DFT results

crystal, space group, system, theory, remark, result, measured
PtSn4, "Ccce, orthorhombic", -, r2SCAN, -, formation energy from the elements -0.22 eV per atom, -
Cu2NiSn, P21/m, "(010) surface, 4.3 Å film", PBEsol, -, workfunction 4.62 eV, -
(11-20)-oriented In5N2As3 surface, "R3m, rhombohedral", film thickness 5.9 Å, r2SCAN, -, ionization potential (IP) 5.05 eV, -
Al2GeI2, -, two-dimensional structure, PBE, -, lattice parameter a 3.925 Å; height difference Δz between the highest and lowest atoms 6.558 Å, -
Nb3W2C2N3, P3m1, "neutral W vacancy (site 1 of 2), 40-atom cell, from the pure elements", PBE, -, formation energy E_f 4.96 eV, -
SnGeO4, "I41md, tetragonal", -, HSE06@PBE, -, computed band gap E_g 2.45 eV, -
(10-10)-oriented hcp La surface, "P63/mmc, hexagonal", film thickness 6.3 Å, PBEsol, -, workfunction 3.07 eV, La (phase not stated): work function = 3.3 eV (thermionic)
BaSr3Zr4O12, "Pm, monoclinic", -, mBJ, -, computed band gap E_g 4.46 eV, -
(010)-oriented AuCuSn8 surface, "C222, orthorhombic", film thickness 11.6 Å, PBEsol, -, γ_surf 0.43 J/m^2, -
(111)-oriented Ag surface, -, film thickness 12.0 Å, LDA, -, γ_surf 1.34 J/m^2, Ag (Fm-3m): mean surface energy = 1.14 J/m²
Al8SbAs5Bi2, "I-42m, tetragonal", -, PW91, doubtful: it includes the strain energy of another functional's geometry, formation energy from the elements -0.31 eV per atom, -
AgCuO, P4322, "(100) surface, 4.4 Å film", PET-MAD-S 1.6 (machine-learned potential), -, γ_surf 0.84 J/m^2, -
Au5Sb, "R32, rhombohedral", "neutral Sb vacancy, 24-atom host supercell", PBE, doubtful, D(E) averaged from about 0.4 eV below to about 0.4 eV above E_F 0.308 states/eV per atom, -
(100)-oriented ZrNiSi2 surface, "Pmn21, orthorhombic", film thickness 7.7 Å, LDA, -, γ_surf 1.72 J/m^2, -
Pb4TeSSe2, "I4/mmm, tetragonal", -, B3LYP, doubtful: it includes the strain energy of another functional's geometry, ΔE_mix vs. P4/mmm Pb2SSe and P4/mmm Pb2TeSe 6.644 meV atom⁻¹, -
NaLiTaNbS6, "R3, rhombohedral", -, PET-OMat-S (machine-learned potential), -, formation energy from the elements -0.91 eV per atom, -
Cs2GeCl6, "Fm-3m, cubic", "neutral interstitial Cs, 36-atom host supercell", HSE06, -, total magnetization of the cell 1 μ_B; largest single-site spin moment (m_max) 0.266 μ_B, -
anti-K2NiF4-type Ca4P2O, -, -, HSE06, -, computed band gap E_g 2.03 eV, -
In2SeS, "Cm, monoclinic", -, HSE06, -, computed band gap E_g 1.31 eV, -
Ga3Al2As5, "Cm, monoclinic", "Zn replacing Ga (site 1 of 3), substitution level 1/9", PBEsol, doubtful: it relaxed to a cell whose proportions differ from the given one's by over 8%, energy of substitution 0.68 eV, -
Nb2AsP, "Imm2, orthorhombic", "neutral Cu at an interstitial site, 36-atom cell, chemical potentials of the pure elements", LDA, doubtful: it includes the strain energy of another functional's geometry, formation energy E_f 1.33 eV, -
Mg2SnS3, P-3m1, "(10-10) surface, 9.8 Å film", PET-OMat-S (machine-learned potential), -, γ_surf 0.63 J/m^2, -
Zr3TiO8, I-42m, -, PBE, -, volume per atom 11.3 Å^3/atom, -
CaFeCoAs2, "I-4m2, tetragonal", -, MACE-MPA-0 (machine-learned potential), doubtful: it relaxed to a cell whose proportions differ from the given one's by over 8%, formation energy from the elements -0.58 eV per atom, -
(110)-oriented Cs2SiF6 surface, "Fm-3m, cubic", film thickness 9.4 Å, PBEsol, -, γ_surf 0.16 J/m^2, -
CaSnO3, R-3, "(0001) surface, 20.3 Å film", PBEsol, -, computed E_g^dir 3.205 eV, -
Hf4Sn3, "P6/mmm, hexagonal", -, PBEsol, -, D(E) averaged from about 0.4 eV below to about 0.4 eV above E_F 0.614 states/eV per atom, -
ZnCdS2, "P-4m2, tetragonal", -, Stillinger-Weber (force field), -, volume per atom 22.2 Å^3/atom, -
(100)-oriented Co2ZrSi2 surface, "I4/mmm, tetragonal", film thickness 9.3 Å, PBE, -, D(E) averaged from about 0.2 eV below to about 0.2 eV above E_F 0.929 states/eV per atom, -
CaMgRh4O8, F-43m, -, PBE, -, Hill shear modulus 40.34 GPa; VRH-averaged elastic modulus E 111.7 GPa; maximum zone-centre vibrational frequency of the computational cell 634.1 cm-1; ΔE_mix vs. Fd-3m MgRh2O4 and Fd-3m CaRh2O4 14.94 meV atom⁻¹; directional harmonic mean hole mass ⟨1/m_h*⟩⁻¹ 3.578 mₑ, -
hexagonal GeSb2Te4, -, "two-dimensional structure, 2-layer", HSE06, -, CBM depth below vacuum 4.14 eV, -
monoclinic Y2O3, "C2/m, monoclinic", "N replacing O (site 5 of 5), substitution level 1/18", HSEsol, -, computed largest eigenvalue gap in the neighborhood of the Fermi level 2.752 eV; computed gap between the highest occupied and lowest unoccupied levels 1.932 eV; total magnetization of the cell 1 μ_B; largest single-site spin moment (m_max) 0.737 μ_B, undoped Y2O3 (Ia-3): band gap = 5.6 eV (approximate value)